Compound  Space group  Method  Result
tetragonal intermetallic Y$_4$Pd  #122  r2SCAN  PDOS(E$_F$) of yttrium 4d orbitals per eV per atom of Y 0.92; PDOS(E$_F$) of palladium 4d orbitals per eV per atom of Pd 0.099
tetragonal yttrium plutonium oxide YPu$_4$O$_{10}$  #87  r2SCAN+U  PDOS(E$_F$) of yttrium 4d orbitals per eV per atom of Y 0.028; PDOS(E$_F$) of plutonium 6d orbitals per eV per atom of Pu 0.013; PDOS(E$_F$) of plutonium 5f orbitals per eV per atom of Pu 0.49; PDOS(E$_F$) of oxygen 2p orbitals per eV per atom of O 0.17
Zr2CoAu  Amm2  r2SCAN  PDOS(E$_F$) of zirconium 4d orbitals per eV per atom of Zr 0.48; PDOS(E$_F$) of cobalt 3d orbitals per eV per atom of Co 0.17; PDOS(E$_F$) of gold 5d orbitals per eV per atom of Au 0.047
monoclinic lanthanum rhodium silicide La$_3$RhSi$_3$  #12  r2SCAN  PDOS(E$_F$) of lanthanum 5d orbitals per eV per atom of La 0.55; PDOS(E$_F$) of lanthanum 4f orbitals per eV per atom of La 0.068; PDOS(E$_F$) of rhodium 4d orbitals per eV per atom of Rh 0.41; PDOS(E$_F$) of silicon 3p orbitals per eV per atom of Si 0.21
tetragonal intermetallic ThPd$_5$Cu$_2$  #139  r2SCAN  PDOS(E$_F$) of thorium 6d orbitals per eV per atom of Th 0.38; PDOS(E$_F$) of thorium 5f orbitals per eV per atom of Th 0.045; PDOS(E$_F$) of palladium 4d orbitals per eV per atom of Pd 0.082; PDOS(E$_F$) of copper 3d orbitals per eV per atom of Cu 0.088
orthorhombic molybdenum iron boride MoFe$_2$B  #63  r2SCAN  PDOS(E$_F$) of molybdenum 4d orbitals per eV per atom of Mo 0.63; PDOS(E$_F$) of iron 3d orbitals per eV per atom of Fe 0.56; PDOS(E$_F$) of boron 2p orbitals per eV per atom of B 0.14
orthorhombic copper platinum sulfide CuPtS$_2$  #53  r2SCAN  PDOS(E$_F$) of copper 3d orbitals per eV per atom of Cu 0.35; PDOS(E$_F$) of platinum 5d orbitals per eV per atom of Pt 0.15; PDOS(E$_F$) of sulfur 3p orbitals per eV per atom of S 0.29
monoclinic intermetallic Pd$_2$Pt$_4$Ag  #12  r2SCAN  PDOS(E$_F$) of palladium 4d orbitals per eV per atom of Pd 1.40; PDOS(E$_F$) of platinum 5d orbitals per eV per atom of Pt 1.57; PDOS(E$_F$) of silver 4d orbitals per eV per atom of Ag 0.21